{"formula": "α-cristobalite SiO2(101) with single silanols (one OH per surface Si) at 4.9 per nm²", "case": "reaction O-HfBr3* + H → O-HfBr2* + HBr (ligand's removal by a hydrogen atom; following O-H* + HfBr4 → O-HfBr3* + HBr; the grafted Hf is bonded to one O and one OH of the surface), 1.63 nm² surface cell", "xc": "r2SCAN+rVV10", "difference in zero-point energy between the transition state and the adsorbed state [eV]": 0.10, "zero-point vibrational energy (ZPVE) correction to the TS energy, relative to the separated reactants [eV]": 0.12, "zero-point energy correction to the adsorption energy before reaction [eV]": 0.03, "zero-point energy correction to the reaction energy from the separated reactants to the separated products [eV]": 0.13}
{"formula": "adsorbate-free Rh(111)", "case": "reaction Br* + H* → HBr (ligand's removal by adsorbed hydrogen; following HBr → Br* + H*), 0.99 nm² surface cell", "xc": "r2SCAN+rVV10", "remark": "r2SCAN+rVV10's magnetism here may be an artefact; the saddle covers only part of the step", "ΔE_ZPE of activation [eV]": 0.00}
{"formula": "clean Si(001)-(2×1) with a single subsurface Sb dopant atom just under the site", "case": "reaction SiH3CH3(g) → SiH2CH3* + H* (dissociative adsorption) at the two atoms of one dimer (bare Si and bare Si), 2.36 nm² surface cell", "xc": "r2SCAN+rVV10", "difference in zero-point energy between the transition state and the adsorbed state [eV]": -0.02, "zero-point vibrational energy (ZPVE) correction to the TS energy, relative to the separated reactants [eV]": 0.01, "zero-point energy correction to the adsorption energy before reaction [eV]": 0.03, "ZPE contribution to the overall reaction energy, from the separated reactants to the product [eV]": 0.05}
{"formula": "W(110) bearing 0.9 terrace Cl per nm²", "case": "etch step *WO2Cl + *Cl → WO2Cl2(g) (the W is an adatom, and takes Cl from the terrace), 1.13 nm² surface cell", "xc": "r2SCAN+rVV10", "zero-point correction to the activation barrier (from an intermediate) [eV]": -0.02, "ZPVE correction to the reaction energy to the isolated products [eV]": -0.02}
{"formula": "Cl-terminated Si0.5Ge0.5(100)-(2×1) surface with one Cl per dimer atom", "case": "etch step (*Ge)(*GeCl)(*Si)SiCl + Cl2(g) → (*Ge)(*Si)SiCl2 + *GeCl2 (Cl2 breaking the Si-Ge dimer bond), 1.22 nm² surface cell", "xc": "r2SCAN+rVV10", "remark": "one random arrangement of the alloy", "ZPVE correction to the activation barrier from the adsorbed state [eV]": -0.01, "ZPE correction to E_TS (referenced to separated reactants) [eV]": 0.00, "zero-point correction to the adsorption energy before reaction [eV]": 0.01, "ZPE(product) − ZPE(separated reactants) [eV]": 0.04}
{"formula": "hydroxylated monoclinic ZrO2(-111), with 4.5 bridging OH per nm²", "case": "reaction O-Zr(NMe2)3* + O3 → O-Zr(NMe2)2(NMeCH2-OOOH)* (oxidant's insertion; following O-H* + Zr(NMe2)4 → O-Zr(NMe2)3* + HNMe2; the grafted Zr is bonded to two O of the surface), 1.33 nm² cell", "xc": "r2SCAN+rVV10", "remark": "an electron probably moves on adsorption; the surface has already gained unpaired spins", "difference in zero-point energy between the transition state and the adsorbed state [eV]": -0.13, "zero-point energy correction to the adsorption energy before reaction [eV]": 0.04}
{"formula": "adsorbate-free Si(100) reconstructed p(2×2) with buckled dimers", "case": "reaction MgCp2 → Mg(C5H5)* + C5H5* (dissociative adsorption), 1.18 nm² surface cell", "xc": "r2SCAN+rVV10", "zero-point correction to the activation barrier (from an intermediate) [eV]": -0.02, "zero-point vibrational energy (ZPVE) correction to the TS energy, relative to the separated reactants [eV]": 0.00, "zero-point energy correction to the adsorption energy before reaction [eV]": 0.02, "ZPE contribution to the overall reaction energy, from the separated reactants to the product [eV]": 0.02}
{"formula": "clean (2×1)-reconstructed Si0.5Ge0.5(001) under −2.0% epitaxial strain, matched to Si", "case": "reaction Al (adatom) + Si (top layer) → Al (top layer) + Si (adatom) (an adatom's exchange into the top layer), 2.36 nm² surface cell", "xc": "r2SCAN+rVV10", "remark": "one random arrangement of the alloy", "ΔE_ZPE of activation [eV]": -0.03, "zero-point vibrational contribution to the energy of reaction [eV]": -0.02}
{"formula": "bare cubic TaN(100), distorted", "case": "etch step *NH + HCl(g) → Cl (on 1 Ta) + *NH-H (HCl splitting its H-Cl bond; once the site has reacted with 1 HCl), 1.54 nm² surface cell", "xc": "r2SCAN+rVV10", "remark": "the ideal slab's distortion is peculiar to this cell", "ZPVE correction to the activation barrier from the adsorbed state [eV]": -0.07, "ZPE correction to E_TS (referenced to separated reactants) [eV]": -0.02, "zero-point correction to the adsorption energy before reaction [eV]": 0.04, "ZPE(product) − ZPE(separated reactants) [eV]": 0.19}
{"formula": "hydroxylated β-Ga2O3(010), with 5.8 terminal OH and 5.8 bridging OH per nm²", "case": "reaction O-H* + InMe2(dmp) → O-InMe(dmp)* + CH4 (first ligand exchange; dmp = 3-dimethylaminopropyl), 1.37 nm² cell", "xc": "r2SCAN+rVV10", "difference in zero-point energy between the transition state and the adsorbed state [eV]": -0.09, "zero-point vibrational energy (ZPVE) correction to the TS energy, relative to the separated reactants [eV]": -0.08, "zero-point energy correction to the adsorption energy before reaction [eV]": 0.02}
{"formula": "amorphous Si3N4 with 4.3 NH2 and 4.3 NH per nm²", "case": "etch step (*N)2(*NH)Si(NH2) + H2O(g) → (*N)2(*NH)Si(OH) + NH3(g) (H2O replacing NH2), at the Si that starts bonded to N at 1.71, N at 1.71, N at 1.81 and N at 1.85 Å, whose 1.71 Å bond breaks, 1.16 nm² cell", "xc": "r2SCAN+rVV10", "remark": "one patch of a glass that a learned potential made; one site of one small amorphous model; other bonds change too; the surface is metastable, as it has a lower form", "change in zero-point energy from the adsorbed reactant to the transition state [eV]": -0.08, "zero-point vibrational energy (ZPVE) contribution to the transition state energy relative to isolated reactants [eV]": 0.03}
{"formula": "unfunctionalized a-InGaZnO4", "case": "reaction H2O → OH* + H* (dissociative adsorption), 1.16 nm² supercell", "xc": "r2SCAN+rVV10", "remark": "one patch of a glass that a learned potential made", "ZPE(TS) − ZPE(adsorbed reactants) [eV]": -0.09, "ZPE contribution to the barrier height measured from the separated reactants [eV]": 0.00, "zero-point energy correction to the adsorption energy before reaction [eV]": 0.09, "zero-point correction to the reaction energy (from the separated reactants to the product) [eV]": 0.10}
{"formula": "six-coordinate site of α-AlF3(01-12)", "case": "ligand transfer F* + Hhfac → hfac* + HF, which hands hfac to a top Al atom (originally bonded to 6 F), 1.92 nm² surface cell", "xc": "r2SCAN+rVV10", "ZPVE correction to the activation barrier from the adsorbed state [eV]": -0.08, "ZPE correction to E_TS (referenced to separated reactants) [eV]": -0.06, "zero-point correction to the adsorption energy before reaction [eV]": 0.01, "zero-point energy correction to the reaction energy, from separated reactants to separated products [eV]": -0.11}
{"formula": "otherwise bare Ge(001)-(2×1) strained −3.0% in plane", "case": "reaction Cl* + H* → HCl(g) (recombinative desorption) at the two atoms of one dimer (Ge-Cl and Ge-H), 2.41 nm² surface cell", "xc": "r2SCAN+rVV10", "ΔE_ZPE of activation [eV]": -0.08, "zero-point correction to ΔE_rxn, to the separated products [eV]": -0.06}
{"formula": "clean (111) surface of platinum", "case": "etch step SF6(g) → 3 F (each on 1 Pt) + SF3 (near the surface, with no covalent bond to it), where the SF3 is held as a cation (SF6 breaking its S-F bond), 1.07 nm² surface cell", "xc": "r2SCAN+rVV10", "remark": "a structure isn't fully relaxed; its electronic state is in doubt", "ZPVE correction to the activation barrier from the adsorbed state [eV]": -0.17, "ZPE correction to E_TS (referenced to separated reactants) [eV]": -0.17}
{"formula": "GaAs(110), with one OH on each top Ga and one H on each top As", "case": "etch step *Ga + *OH + HF(g) + H2O(g) → *Ga-F + H2O(g) + H2O(g) (HF turning OH into H2O, with H2O as the proton's relay), 1.35 nm² surface cell", "xc": "r2SCAN+rVV10", "remark": "the surface is metastable, as it has a lower form", "ZPVE correction to the activation barrier from the adsorbed state [eV]": -0.02, "ZPE correction to E_TS (referenced to separated reactants) [eV]": 0.19, "ΔZPE for co-adsorbing both reactant molecules prior to reaction [eV]": 0.21, "zero-point energy correction to the reaction energy, from separated reactants to separated products [eV]": 0.04}